Computed values

Calculations on Cd2MgSeTe2 [P3m1, trigonal] with PBE yield an effective mass of electrons of 0.10 m0.

With rev-vdW-DF2, we obtain for a sheet of CdNi2Br6 [C2/m] (2 layers) an E_vac − E_CBM of 5.5 eV.

With PBEsol, we obtain for ScAgS2 [R3m] an atomic volume of 20 Å³/atom.

With PBE, we obtain for a (001) film of lithium bromide (LiBr) (approx. thickness 14 Å, Na instead of the outermost Li) an ionization energy of 6.0 eV.

With LAK, we obtain for SnSi2Ge3 [Imm2, orthorhombic] (remark: doubtful: it includes the strain energy of another functional's geometry) a formation energy of 0.1 eV atom⁻¹.

Calculations on a neutral molybdenum antisite on the selenium site in a sheet of molybdenum(IV) selenide (MoSe2) (supercell of 36 atoms at an in-plane biaxial strain of -1%) with PBE (remark: doubtful) yield an E_vac − E_CBM of 4.4 eV.

Calculations on SnPtSe4 [P2/m, monoclinic] with PBE+D3(BJ) yield an average spacing between adjacent layers of 5.354 Å.

With PBEsol, we obtain for W4Ag [I4/mmm] a formation energy of 0.5 eV atom⁻¹.

With r2SCAN, we obtain for a (001)-oriented surface of NaCl-type caesium bromide (slab thickness = 10.8 Å) an ionization energy of 5.9 eV. In experiments on CsBr (Pm-3m), the ionisation energy is 7.29 eV (photoelectric threshold).

With LDA, we obtain for a neutral H interstitial in Sn3Ge8C [Pm] (24-atom cell) a density of states N(E) averaged over approximately EF ± 0.4 eV of 0.180 states/eV per atom.

With r2SCAN, we obtain for vanadium substituting for titanium in TiTaCN [R3m, rhombohedral] (site fraction 1/13) a unit-cell edge length a of 3.081 Å, a c of 15.14 Å, a mean distance between the dopant and its 6 nearest neighbours of 2.167 Å and a volume change per atom of -0.253 %.

With PBEsol, we obtain for a neutral tantalum monovacancy (site 1 of 2) in tantalum(IV) carbide (TaC) [P6_3mc, hexagonal] (32 atoms per supercell) a density of states N(E) averaged over approximately EF ± 0.4 eV of 0.380 states/eV per atom.

With LDA, we obtain for a (010)-oriented surface of Be2CdZnTe3Se [Cm, monoclinic] (slab thickness = 6.2 Å) an ionization energy of 5.7 eV.

Calculations on the (11-20) surface of ferroelectric LiTaO3 [R3c] (5.1 Å film) with MACE-MPA-0+D3(BJ) (machine-learned potential) yield a specific surface energy of 1.3 J/m².

With HSE06, we obtain for MnFeGa2F10 [C2/m, monoclinic] a calculated band gap of 3.4 eV.

Calculations on rock-salt zirconium(III) nitride with r2SCAN yield a density of states N(E) averaged over approximately EF ± 0.2 eV of 0.326 states/eV per atom and an average electron speed at the Fermi level of 10.40 10⁵ m/s.

With PBEsol, we obtain for a (110)-oriented surface of Ir4ZnAlB4 [C2/m, monoclinic] (slab thickness = 8.5 Å) a work function φ of 4.9 eV.

With PBE, we obtain for a (110)-oriented surface of BeZnO2 [I-42d, tetragonal] (slab thickness = 9.1 Å) an average nearest-neighbor distance ⟨dNN⟩ of 1.697 Å, a distance between the top and bottom atomic planes of the slab of 7.923 Å and a shortest interatomic distance of 1.534 Å.

With PBE, we obtain for ScAlN2 [P4/mmm, tetragonal] a unit-cell edge length a of 3.059 Å, a c of 4.344 Å, a crystal density of 4.082 g/cm3, an average nearest-neighbor distance ⟨dNN⟩ of 2.163 Å and a shortest interatomic distance of 2.163 Å.

With PBEsol, we obtain for CdHgTe2 [P3m1, trigonal] a unit-cell edge length a of 4.593 Å and a c of 7.525 Å.

Calculations on a (010)-oriented surface of In2GaAlAs4 [Cm, monoclinic] (slab thickness = 10.4 Å) with HSE06@PBE yield an E_vac − E_CBM of 3.9 eV.

Calculations on a (010) film of TiMo (thickness ≈ 9 Å, indexed as {110} in the underlying cubic cell, Nb substituted for the outermost Ti) with PBEsol yield a work function φ of 4.8 eV.

Calculations on N substituting for O (4-fold site) in Ba2ZrPbO6 [I4/m] (16.7% N) with mBJ yield a total magnetization of the cell of 1 μB and a largest on-site spin moment of 0.587 μB.

With WC, we obtain for AlVRe2 [F-43m, cubic] a calculated band gap of 0.0 eV.